{"compound": "tetragonal HfCoNiSi2 (1 0 0)", "space_group": "I-4m2, No. 119", "system": "film 5.5 angstroms in thickness", "method": "PBEsol", "workfunction [eV]": 4.7}
{"compound": "monoclinic LiMg2Sn (0 1 0)", "space_group": "Cm, No. 8", "system": "film 10.0 angstroms in thickness", "method": "LDA", "workfunction [eV]": 3.4}
{"compound": "trigonal CrPtTe2 (11-20)", "space_group": "P-3m1, No. 164", "system": "film 4.2 angstroms in thickness", "method": "PBEsol", "workfunction [eV]": 4.5}
{"compound": "LiPd2Cu", "space_group": "Fm-3m", "system": "(110) surface, 8.5 Å film", "method": "PBEsol", "workfunction [eV]": 4.4}
{"compound": "MnFe2", "space_group": "P-3m1", "system": "(0001) surface, 7.1 Å film", "method": "PBEsol", "remark": "doubtful", "workfunction [eV]": 4.2}
{"compound": "HfSi (hafnium monosilicide)", "system": "(100) film, ~14 Å thick, outermost Hf replaced by Ti", "method": "r²SCAN", "workfunction [eV]": 3.0}
{"compound": "orthorhombic Cu2NiSn (1 0 0)", "space_group": "Pmn21, No. 31", "system": "film 4.3 angstroms in thickness", "method": "PBEsol", "workfunction [eV]": 4.6}
{"compound": "orthorhombic PtF4 (platinum(IV) fluoride)", "space_group": "Fdd2, No. 43", "system": "(0 1 0) surface, film 9.6 angstroms in thickness", "method": "WC", "workfunction [eV]": 8.2}
{"compound": "IrPd", "space_group": "R-3m", "system": "(11-20) surface, 6.8 Å film", "method": "PBEsol", "workfunction [eV]": 4.9}
{"compound": "alpha-Ti", "space_group": "P63/mmc", "system": "(0001) surface, 4.6 Å film", "observed": "work function 4.45 eV (hcp, (0001) face)", "method": "MS2", "workfunction [eV]": 4.4}
{"compound": "L12 YIn3 (1 1 1)", "system": "film 7.9 angstroms in thickness", "method": "PBEsol", "workfunction [eV]": 4.0}
{"compound": "hexagonal SrLa (11-20)", "space_group": "P-6m2, No. 187", "system": "film 9.6 angstroms in thickness", "method": "PBE", "workfunction [eV]": 2.6}
{"compound": "NbMoN2", "space_group": "P-6m2", "system": "(11-20) surface, 4.3 Å film", "method": "r²SCAN", "workfunction [eV]": 3.8}
{"compound": "Zr2InC MAX phase", "space_group": "P63/mmc", "system": "(10-10) surface, 14.4 Å film", "method": "PBEsol", "workfunction [eV]": 3.5}
{"compound": "rhombohedral Bi3Se4", "space_group": "R-3m, No. 166", "system": "sheet, 1L", "method": "LDA", "workfunction [eV]": 4.7}
{"compound": "ThCr2Si2-type ScCo2Si2 (1 0 0)", "system": "film 7.5 angstroms in thickness", "method": "PBE", "workfunction [eV]": 4.4}
{"compound": "ScAu2", "system": "(001) film, about 13 Å thick, with Ag for the outermost Au", "method": "RPBE", "workfunction [eV]": 4.2}
{"compound": "CoAu", "space_group": "P4/mmm", "system": "(110) surface, 9.8 Å film", "method": "PBE", "workfunction [eV]": 4.8}
{"compound": "Bi2Sb2S3Te3", "system": "P replacing S (next to 3 Sb) in a sheet, substituted fraction x = 1/6", "method": "PBEsol", "remark": "doubtful", "workfunction [eV]": 5.4}
{"compound": "W2B", "space_group": "I4/mcm", "system": "(101) surface, 3.6 Å film", "method": "PBEsol", "workfunction [eV]": 4.2}
{"compound": "MgCuAl2", "space_group": "Cmcm", "system": "(001) surface, 14.1 Å film", "method": "PBEsol", "workfunction [eV]": 4.3}
{"compound": "tetragonal LiCaMg2 (1 1 0)", "space_group": "P4/mmm, No. 123", "system": "film 5.1 angstroms in thickness", "method": "PBE", "workfunction [eV]": 2.8}
{"compound": "rhombohedral ZnSiSb2 (11-20)", "space_group": "R3m, No. 160", "system": "film 6.4 angstroms in thickness", "method": "PBEsol", "workfunction [eV]": 4.9}
{"compound": "Sr (strontium)", "system": "(10-10) film, ~11 Å thick, outermost Sr replaced by Pb", "method": "PBEsol", "workfunction [eV]": 3.2}